compound; symmetry; case; functional; direction-averaged hole mass mh (harmonic mean) [m0]; energy difference ΔE with respect to the unstrained lattice [meV atom⁻¹]; uniaxial stress (tension positive) [GPa]
Mg8S7Se; P3m1, #156; +0.5% uniaxial strain parallel to [0001]; DFT-PBEsol; 0.700; 0.117; 0.334